Simulation summary

CH3CHNC(CH3)NC(CH2)CH3 adsorbed on Ni-terminated δ-Ni2Si(100) (axes b < a < c) was studied in optB88-vdW//rev-vdW-DF2 (remark: the same calculation in rev-vdW-DF2 missed its lab check), where its adsorption energy (negative values indicate binding) equals -3.08 eV and its formation energy E_f with respect to gaseous CH₄, NH₃ and H₂ equals 5.56 eV.

Within vdW-DF2, benzaldehyde adsorbed on bare Ru(0001) (intact molecule, surface coverage 0.99 nm^-2) (remark: the same calculation in r2SCAN+rVV10 missed its lab check) is found to have an E_ads (negative for stable adsorption) of -1.29 eV.

Pd(111) with adsorbed HfCl₄ and no other surface species or termination layer (intact molecule, surface coverage 0.95 nm^-2) was studied in vdW-DF2 (remark: the same calculation in r2SCAN+rVV10 missed its lab check), where its E_ads (negative for stable adsorption) equals -0.82 eV.

Within r²SCAN+rVV10, SiMe3(NHSiMe3) adsorbed on bare θ-TaN(0001), ending in Ta (coverage 1.12 per nm², intact) (remark: this method missed its lab check; the surface is metastable, as it has a lower form; at best metastable, as a reacted form is lower in r2SCAN+rVV10) is found to have an E_ads (negative for stable adsorption) of -1.01 eV.

Within r²SCAN+rVV10//rev-vdW-DF2, Mo((CH3)3CN)2(N(CH3)2)2 adsorbed on Mo(110) (remark: the same calculation in rev-vdW-DF2 missed its lab check) is found to have an adsorption energy (negative values indicate binding) of -5.28 eV and a formation energy (reference phases: Mo(s), CH₄(g), NH₃(g), H₂(g)) of 6.72 eV.

Within r²SCAN+rVV10, HfCl₄ on H-terminated 4H-SiC(0001̄), all top-layer C dangling bonds capped by H (intact molecule, surface coverage 1.02 nm^-2) (remark: not checked against measurements) is found to have an E_ads (negative for stable adsorption) of -0.38 eV.

Within RPBE-D3//r²SCAN+rVV10, NMe3 adsorbed on bare Ge(100), with buckled dimers (p(2×2)) (coverage 0.78 per nm², intact) (remark: the same calculation in r2SCAN+rVV10 missed its lab check) is found to have an E_ads (negative for stable adsorption) of -1.09 eV.

SiBr₃I adsorbed on the Si-terminated (112) surface of tetragonal MoSi₂ was studied in RPBE//rev-vdW-DF2 (remark: the same calculation in rev-vdW-DF2 missed its lab check; an adsorbate has partly split), where its adsorption energy (negative values indicate binding) equals 0.19 eV and its ΔEf [HBr(g)/SiH₄(g)/HI(g)/H₂(g) reference] equals -2.36 eV.

HCHO surface species on a NiSi₂(111) slab with silicon termination was studied in rev-vdW-DF2 (remark: this method missed its lab check), where its adsorption energy (negative values indicate binding) equals -1.47 eV and its formation energy E_f with respect to gaseous CH₄, H₂O and H₂ equals 0.87 eV.

HCl on C-type (bixbyite) Y₂O₃(111) after fluorination to 3.1 bridging F per square nanometre (intact molecule, surface coverage 0.52 nm^-2) was studied in RPA@PBEsol//r²SCAN+rVV10 (remark: not checked against measurements; at best metastable, as a reacted form is lower in r2SCAN+rVV10), where its E_ads (negative for stable adsorption) equals -0.29 eV.

Within optB88-vdW//rev-vdW-DF2, CO adsorbed on Rh(211) (remark: the same calculation in rev-vdW-DF2 missed its lab check) is found to have an adsorption energy (negative values indicate binding) of -2.11 eV and a formation energy E_f with respect to gaseous CH₄, H₂O and H₂ of 0.52 eV.

(benzene)(1,3-cyclohexadiene)ruthenium adsorbed on amorphous SiO2 with 2.1 OSiMe3 and 2.1 OH per nm² (coverage 0.69 per nm², intact) was studied in RPBE-D3//r²SCAN+rVV10 (remark: not checked against measurements; one small patch, and a learned potential made the glass; the surface is metastable, as it has a lower form), where its E_ads (negative for stable adsorption) equals -0.74 eV.

Within RPBE-D3//r²SCAN+rVV10, EtSH adsorbed on Si0.5Ge0.5(100)-(2×1), with one Cl on each dimer atom (coverage 0.82 per nm², intact) (remark: not checked against measurements; one random arrangement of the alloy) is found to have an E_ads (negative for stable adsorption) of -0.23 eV.

NH3 adsorbed on bare GaSb(110) (coverage 0.63 per nm², intact) was studied in rev-vdW-DF2//r²SCAN+rVV10 (remark: the same calculation in r2SCAN+rVV10 missed its lab check), where its E_ads (negative for stable adsorption) equals -1.02 eV.

HBr adsorbed on a free-standing hexagonal BN monolayer (intact molecule, surface coverage 0.74 nm^-2) was studied in HSE06-D3//r²SCAN+rVV10 (remark: not checked against measurements), where its E_ads (negative for stable adsorption) equals -0.22 eV.

PhSH adsorbed on Si(100)-(2×1), with one OH and one H on each dimer, and every OH on the same side of the row (intact molecule, surface coverage 0.85 nm^-2) was studied in r²SCAN+rVV10 (remark: not checked against measurements), where its E_ads (negative for stable adsorption) equals -0.64 eV.